When AlPOTe3 (P1) is calculated with PBEsol (remark: doubtful), the static dielectric constant is 20.8.

We ran PBEsol on BeCd2SeTe2 (Imm2) (remark: doubtful) and found that its static dielectric constant is 11.6.